Calculated properties

| crystal | system | method | remark | net growth per cycle (GPC) of Ir at 200 °C [atoms/nm²] | net growth per cycle (GPC) of Ir at 400 °C [atoms/nm²] |
|---|---|---|---|---|---|
| thermal ALD of Ir on Ir(211) using Ir(hfac)(CO)2 followed by Si2H6 | doses: 10 Pa for 2 s then 100 Pa for 10 s, with 5 s purges, hfac: hexafluoroacetylacetonate | a mean-field microkinetic model on rev-vdW-DF2 (worse than guessing on published processes) | this model missed its lab check; every site acts as a step edge in the model; the precursor already loosens a ligand as it lands; the model has no sink for the precursor's carbon, so any that stays limits growth; no growth of Ir, with solid SiC favoured; that may be false, as this functional puts deposition too far uphill | 0.00 | 0.00 |